DFT results

We ran r2SCAN+D3(BJ) on the rhombohedral strontium rhodium fluoride SrRhF6 (11-20) surface (R-3m, No. 166) (10.8 Å film) (remark: doubtful: the gap is so narrow that the bands may be crossed or inverted) and found that its calculated band-gap energy is 0.10 eV.